Task: estimate the DFT-LDA result for a (111) superlattice of perovskite SrZrO3 and BaZrO3 (1 and 1 cation planes in turn, stress-free, space group Pmn21, pseudocubic axes a ≤ b ≤ c) (remark: the same calculation in r2SCAN+rVV10 missed its lab check; the cell is polar, so this may be a frozen ferroelectric's response).
Answer: ω_soft (E ∥ a) 116 cm-1, frequency of the b-polarised soft phonon 127 cm-1, c-axis soft-mode frequency 127 cm-1, fractional soft-mode contribution to ε_ion along a 0.13, soft-mode dielectric strength normalised to the sum over all polar phonons (E ∥ b) 0.13 and ratio of the soft-mode dielectric strength to the ionic permittivity along c 0.13

Task: estimate the DFT-LDA result for lanthanum- and potassium-codoped perovskite SrZrO₃, 1 La and 1 K for Sr per 8 formula units (lowest-energy ordering sampled, stress-free Pm structure, pseudocubic axes labeled so that a ≤ b ≤ c) (remark: the same calculation in r2SCAN+rVV10 missed its lab check; the cell is polar, so this may be a frozen ferroelectric's response).
Answer: ω_soft (E ∥ a) 118 cm-1, frequency of the b-polarised soft phonon 218 cm-1, c-axis soft-mode frequency 158 cm-1, fractional soft-mode contribution to ε_ion along a 0.16, soft-mode dielectric strength normalised to the sum over all polar phonons (E ∥ b) 0.22 and ratio of the soft-mode dielectric strength to the ionic permittivity along c 0.13

Q: What does DFT-LDA give for anatase-type TiO₂ with 3 B on the Ti sublattice and 1 B in interstitial positions per 12 formula units (lowest-energy configuration found, zero stress, space group P1, axes of the ideal anatase cell with a ≤ b) (remark: the same calculation in r2SCAN+rVV10 missed its lab check)?
A: The ω_soft (E ∥ a) is 462 cm-1, the frequency of the b-polarised soft phonon is 424 cm-1, the c-axis soft-mode frequency is 424 cm-1, the fractional soft-mode contribution to ε_ion along a is 0.19, the soft-mode dielectric strength normalised to the sum over all polar phonons (E ∥ b) is 0.13 and the ratio of the soft-mode dielectric strength to the ionic permittivity along c is 0.09.